DFT results

Within harmonic transition-state theory on r2SCAN+rVV10//rev-vdW-DF2, the reaction MoH2Cp2* + H* → MoH2(Cp)* + CpH* on Si-terminated tetragonal MoSi2(112) (remark: the same calculation in rev-vdW-DF2 missed its lab check on barriers; the path may rise further; only an estimate, as no saddle converged; further bonds break past the saddle) is found to have a log10 of the forward reaction rate per site in s⁻¹ at unit coverages and 200 °C of -5.7, a log10 of the forward reaction rate per site in s⁻¹ at unit coverages and 300 °C of -2.3, a log10 of the forward reaction rate per site in s⁻¹ at unit coverages and 400 °C of 0.1 and a lg(k_rev/s⁻¹) at 300 °C, site-normalised, unit coverages of -15.6.
Within harmonic transition-state theory on rev-vdW-DF2, the reaction H2* → 2 H* on Ru(0001) precovered with 1.3 chd per nm² (1.59 nm² cell, chd: 1,3-cyclohexadiene) (remark: this method missed its lab check on clean surfaces' barriers; the search may have missed a lower arrangement of the layer) is found to have a log10 of the forward rate constant in s⁻¹ at 200 °C of 12.7, a log10 of the forward rate constant in s⁻¹ at 300 °C of 12.8, a log10 of the forward rate constant in s⁻¹ at 400 °C of 12.9, a lg(k_rev/s⁻¹) at 300 °C, site-normalised, unit coverages of 7.2 and a common logarithm of the reaction probability per surface collision from the gas phase at 300 °C, layer blocking not included of 0.0.
the reaction HI* + O* → OH* + I* on Al-terminated γ-TiAl(110) was studied in harmonic transition-state theory on r2SCAN+rVV10//rev-vdW-DF2 (remark: the same calculation in rev-vdW-DF2 missed its lab check on barriers; the slab's lower magnetic state isn't used), where its log10 of the forward reaction rate per site in s⁻¹ at unit coverages and 200 °C equals 11.2, its log10 of the forward reaction rate per site in s⁻¹ at unit coverages and 300 °C equals 11.4 and its log10 of the forward reaction rate per site in s⁻¹ at unit coverages and 400 °C equals 11.4.
Within harmonic transition-state theory on rev-vdW-DF2, *SiHBr₃ → *SiBr₃ + *H on TaSi₂(10-12) (Si-terminated) (remark: this method missed its lab check on barriers; the saddle is mainly another motion than the bond's breaking) is found to have a log10 of the forward rate constant in s⁻¹ at 200 °C of 11.7, a log10 of the forward rate constant in s⁻¹ at 300 °C of 11.8, a log10 of the forward rate constant in s⁻¹ at 400 °C of 11.9, a lg(k_rev/s⁻¹) at 300 °C, site-normalised, unit coverages of 2.8 and a log10 γ at 300 °C, γ = reaction probability per gas-surface collision of -1.1.
the reaction cyclo[CH(CH3)CH2CH2CH2CH2]* → cyclo[C(CH3)CH2CH2CH2CH2]* + H* on Rh(111) was studied in harmonic transition-state theory on RPBE//rev-vdW-DF2 (remark: the reactant is unbound in this method, so this means little), where its log10 of the forward rate constant in s⁻¹ at 200 °C equals 0.8, its log10 of the forward rate constant in s⁻¹ at 300 °C equals 2.8 and its log10 of the forward rate constant in s⁻¹ at 400 °C equals 4.2.
the reaction cyclo[C(CH3)(SiH)CHCHCHCH]* → (MeCp)* + SiH* on Si-terminated PtSi(011) (axes b < a < c) was studied in harmonic transition-state theory on r2SCAN+rVV10//rev-vdW-DF2 (remark: the same calculation in rev-vdW-DF2 missed its lab check on barriers), where its log10 of the forward rate constant in s⁻¹ at 200 °C equals 6.7, its log10 of the forward rate constant in s⁻¹ at 300 °C equals 7.9, its log10 of the forward rate constant in s⁻¹ at 400 °C equals 8.8 and its lg(k_rev/s⁻¹) at 300 °C, site-normalised, unit coverages equals 7.7.
Within harmonic transition-state theory on r2SCAN+rVV10//rev-vdW-DF2, *Co(C₂H₅)Cl + *H → *CoCl + *C₂H₆ on Co(0001) (remark: the same calculation in rev-vdW-DF2 missed its lab check on barriers; the saddle is only one stage's, and another may be higher; DFT didn't follow the whole path) is found to have a log10 of the forward reaction rate per site in s⁻¹ at unit coverages and 200 °C of 3.3, a log10 of the forward reaction rate per site in s⁻¹ at unit coverages and 300 °C of 5.1, a log10 of the forward reaction rate per site in s⁻¹ at unit coverages and 400 °C of 6.4 and a lg(k_rev/s⁻¹) at 300 °C, site-normalised, unit coverages of 5.9.
Within harmonic transition-state theory on r2SCAN+rVV10//rev-vdW-DF2, the surface step BH₂OC(CH₃)(CHC(CH₃)(O))* → BHOC(CH₃)(CHC(CH₃)(O))* + H* on the Mo(110) surface (remark: the same calculation in rev-vdW-DF2 missed its lab check on barriers) is found to have a log10 of the forward rate constant in s⁻¹ at 200 °C of 10.7, a log10 of the forward rate constant in s⁻¹ at 300 °C of 11.3, a log10 of the forward rate constant in s⁻¹ at 400 °C of 11.8, a lg(k_rev/s⁻¹) at 300 °C, site-normalised, unit coverages of 9.1 and a log10 γ at 300 °C, γ = reaction probability per gas-surface collision of 0.0.
the surface dissociation step CHNH* + * → HCN* + H* on Co/Si-terminated CoSi(100) was studied in harmonic transition-state theory on RPBE//rev-vdW-DF2, where its log10 of the forward rate constant in s⁻¹ at 200 °C equals -3.7, its log10 of the forward rate constant in s⁻¹ at 300 °C equals -0.9, its log10 of the forward rate constant in s⁻¹ at 400 °C equals 1.2 and its lg(k_rev/s⁻¹) at 300 °C, site-normalised, unit coverages equals 2.7.
Within harmonic transition-state theory on RPBE//rev-vdW-DF2, the reaction CH₃CH* → CH₃* + CH* on Si-terminated IrSi(011) (axes b < a < c) is found to have a log10 of the forward rate constant in s⁻¹ at 200 °C of -5.8, a log10 of the forward rate constant in s⁻¹ at 300 °C of -2.4, a log10 of the forward rate constant in s⁻¹ at 400 °C of 0.0 and a lg(k_rev/s⁻¹) at 300 °C, site-normalised, unit coverages of -0.6.
the reaction W(Cp)* + O* → W* + cyclo[CH(O)CHCHCHCH]* on W(110) was studied in harmonic transition-state theory on optB88-vdW//rev-vdW-DF2 (remark: the same calculation in rev-vdW-DF2 missed its lab check on barriers; the saddle is only one stage's, and another may be higher; the barrier may be too low, as DFT didn't follow the whole path; DFT didn't follow the whole path), where its log10 of the forward reaction rate per site in s⁻¹ at unit coverages and 200 °C equals -13.2, its log10 of the forward reaction rate per site in s⁻¹ at unit coverages and 300 °C equals -9.0, its log10 of the forward reaction rate per site in s⁻¹ at unit coverages and 400 °C equals -6.0 and its lg(k_rev/s⁻¹) at 300 °C, site-normalised, unit coverages equals 6.4.
Within harmonic transition-state theory on r2SCAN+rVV10//rev-vdW-DF2, Al(CH₃)₂* → Al(CH₃)* + CH₃* on Al/Ni-terminated NiAl(110) (remark: the same calculation in rev-vdW-DF2 missed its lab check on barriers) is found to have a log10 of the forward rate constant in s⁻¹ at 200 °C of 7.8, a log10 of the forward rate constant in s⁻¹ at 300 °C of 8.5, a log10 of the forward rate constant in s⁻¹ at 400 °C of 8.9 and a lg(k_rev/s⁻¹) at 300 °C, site-normalised, unit coverages of 10.1.
Within harmonic transition-state theory on RPBE//rev-vdW-DF2, the reaction Al(CH3)2* + TaBr5* → Al(CH3)2Br* + TaBr4* on Al-terminated Al3Ta(110) (remark: a lower minimum lies just before the saddle) is found to have a log10 of the forward reaction rate per site in s⁻¹ at unit coverages and 200 °C of 10.3, a log10 of the forward reaction rate per site in s⁻¹ at unit coverages and 300 °C of 10.6 and a log10 of the forward reaction rate per site in s⁻¹ at unit coverages and 400 °C of 10.8.
Co(CO)₄* → Co(CO)₃* + CO* on Al/Co-terminated CoAl(110) was studied in harmonic transition-state theory on RPBE//rev-vdW-DF2 (remark: it probably has a faster way to split; no saddle, as the path falls straight to the products), where its log10 of the forward rate constant in s⁻¹ at 200 °C equals 11.4, its log10 of the forward rate constant in s⁻¹ at 300 °C equals 11.6, its log10 of the forward rate constant in s⁻¹ at 400 °C equals 11.8, its lg(k_rev/s⁻¹) at 300 °C, site-normalised, unit coverages equals 3.6 and its log10 γ at 300 °C, γ = reaction probability per gas-surface collision equals 0.0.
Within harmonic transition-state theory on r2SCAN+rVV10//rev-vdW-DF2, the surface dissociation step Ti(NH₂)I₃* + * → Ti(NH)I₃* + H* on N/Ti-terminated TiN(100) (remark: the same calculation in rev-vdW-DF2 missed its lab check on barriers) is found to have a log10 of the forward rate constant in s⁻¹ at 200 °C of 0.4, a log10 of the forward rate constant in s⁻¹ at 300 °C of 2.6, a log10 of the forward rate constant in s⁻¹ at 400 °C of 4.1 and a lg(k_rev/s⁻¹) at 300 °C, site-normalised, unit coverages of 6.0.
the surface dissociation step CH₃* + * → CH₂* + H* on Hf/N-terminated HfN(100) was studied in harmonic transition-state theory on optB88-vdW//rev-vdW-DF2 (remark: the same calculation in rev-vdW-DF2 missed its lab check on barriers; the program warned about an electronic state), where its log10 of the forward rate constant in s⁻¹ at 200 °C equals -2.4, its log10 of the forward rate constant in s⁻¹ at 300 °C equals 0.1, its log10 of the forward rate constant in s⁻¹ at 400 °C equals 1.9 and its lg(k_rev/s⁻¹) at 300 °C, site-normalised, unit coverages equals 5.7.
the process Mo(NH)Cl₃(a) → Mo(HCl)NCl₂(a) on a β-Mo₂N(001) slab terminated by Mo/N was studied in harmonic transition-state theory on optB88-vdW//rev-vdW-DF2 (remark: the same calculation in rev-vdW-DF2 missed its lab check on barriers; the program warned about an electronic state; no saddle was found on the path), where its log10 of the forward rate constant in s⁻¹ at 200 °C equals -8.0, its log10 of the forward rate constant in s⁻¹ at 300 °C equals -4.0 and its log10 of the forward rate constant in s⁻¹ at 400 °C equals -1.1.
the reaction SiCl(CH3)3* → SiCl(CH3)2* + CH3* on Ir(111) was studied in harmonic transition-state theory on optB88-vdW//rev-vdW-DF2 (remark: the same calculation in rev-vdW-DF2 missed its lab check on barriers; a lower path, on which other bonds change too, may exist), where its log10 of the forward rate constant in s⁻¹ at 200 °C equals -2.8, its log10 of the forward rate constant in s⁻¹ at 300 °C equals -0.3, its log10 of the forward rate constant in s⁻¹ at 400 °C equals 1.4, its lg(k_rev/s⁻¹) at 300 °C, site-normalised, unit coverages equals -8.8 and its log10 γ at 300 °C, γ = reaction probability per gas-surface collision equals -10.4.
SiH₃OH(ads) → SiH₂OH(ads) + H(ads) on Si-terminated tetragonal WSi₂(112) was studied in harmonic transition-state theory on rev-vdW-DF2 (remark: this method missed its lab check on barriers), where its log10 of the forward rate constant in s⁻¹ at 200 °C equals 8.4, its log10 of the forward rate constant in s⁻¹ at 300 °C equals 9.0, its log10 of the forward rate constant in s⁻¹ at 400 °C equals 9.4, its lg(k_rev/s⁻¹) at 300 °C, site-normalised, unit coverages equals 0.9 and its log10 γ at 300 °C, γ = reaction probability per gas-surface collision equals -2.6.
Within harmonic transition-state theory on optB88-vdW//rev-vdW-DF2, the loss of one F atom from adsorbed CH₃F to the Cu(111) surface, leaving CH₃* and F* (remark: the same calculation in rev-vdW-DF2 missed its lab check on barriers) is found to have a log10 of the forward rate constant in s⁻¹ at 200 °C of 0.5, a log10 of the forward rate constant in s⁻¹ at 300 °C of 2.7, a log10 of the forward rate constant in s⁻¹ at 400 °C of 4.3, a lg(k_rev/s⁻¹) at 300 °C, site-normalised, unit coverages of 1.6 and a log10 γ at 300 °C, γ = reaction probability per gas-surface collision of -9.5.
the reaction C2* → 2 C* on Ni-terminated δ-Ni2Si(100) (axes b < a < c) was studied in harmonic transition-state theory on rev-vdW-DF2 (remark: this method missed its lab check on barriers; the surface itself rearranges), where its log10 of the forward rate constant in s⁻¹ at 200 °C equals -10.2, its log10 of the forward rate constant in s⁻¹ at 300 °C equals -6.2, its log10 of the forward rate constant in s⁻¹ at 400 °C equals -3.3 and its lg(k_rev/s⁻¹) at 300 °C, site-normalised, unit coverages equals 3.5.
Within harmonic transition-state theory on r2SCAN+rVV10//rev-vdW-DF2, the reaction PF2* → PF* + F* on Ni/Si-terminated NiSi(111) (remark: the same calculation in rev-vdW-DF2 missed its lab check on barriers; the surface itself rearranges) is found to have a log10 of the forward rate constant in s⁻¹ at 200 °C of 8.4, a log10 of the forward rate constant in s⁻¹ at 300 °C of 9.1, a log10 of the forward rate constant in s⁻¹ at 400 °C of 9.6 and a lg(k_rev/s⁻¹) at 300 °C, site-normalised, unit coverages of -4.8.
Within harmonic transition-state theory on r2SCAN+rVV10//rev-vdW-DF2, the reaction CH2CCH2* → CH2CCH* + H* on Al/Rh-terminated RhAl(110) (remark: the same calculation in rev-vdW-DF2 missed its lab check on barriers) is found to have a log10 of the forward rate constant in s⁻¹ at 200 °C of 6.8, a log10 of the forward rate constant in s⁻¹ at 300 °C of 8.0, a log10 of the forward rate constant in s⁻¹ at 400 °C of 8.8, a lg(k_rev/s⁻¹) at 300 °C, site-normalised, unit coverages of 2.7 and a log10 γ at 300 °C, γ = reaction probability per gas-surface collision of 0.0.
Within harmonic transition-state theory on r2SCAN+rVV10//rev-vdW-DF2, the formation of Ni(NO)* and cyclo[CCHCHCHCH]* from Ni(cyclo[CCHCHCHCH])(NO)* on the NiSi₂(111) surface terminated by Si atoms (remark: the same calculation in rev-vdW-DF2 missed its lab check on barriers) is found to have a log10 of the forward rate constant in s⁻¹ at 200 °C of -2.1, a log10 of the forward rate constant in s⁻¹ at 300 °C of 1.1, a log10 of the forward rate constant in s⁻¹ at 400 °C of 3.3 and a lg(k_rev/s⁻¹) at 300 °C, site-normalised, unit coverages of 3.6.